Calculated properties

Q: What does rev-vdW-DF2 give for TaCl5 on bare CoSi2(111) terminated by a Si-Co-Si trilayer (adsorbed without dissociation, 0.91/nm²) (remark: at best metastable, as a reacted form is lower in r2SCAN+rVV10)?
A: The shortest Ta_ads–Co_surf bond distance is 2.59 Å.